Ba2Pt2In [C2/c, #15] by MACE-MPA-0 (machine-learned potential) -> VRH shear modulus G 19.53 GPa, Hill-averaged Young's modulus 51.69 GPa, Hill-averaged Poisson ratio 0.323, aggregate compressional wave velocity VP 2.879 km/s, polycrystalline shear wave velocity 1.472 km/s, Debye temperature ΘD from the average sound velocity 160.3 K
HfNb2Te6 [C2/m, #12] by rVV10 -> softest optical mode frequency at q = 0 (negative if unstable) 47.46 1/cm
iridium oxide [P4_2/mnm, #136], (100) surface plane, 4.5-Å-thick slab by r2SCAN meta-GGA -> E_vac − EF 6.12 eV
Au5Sn [C2/m, #12] by r2SCAN meta-GGA -> average nearest-neighbor distance around Au (CN = 12) 2.966 Å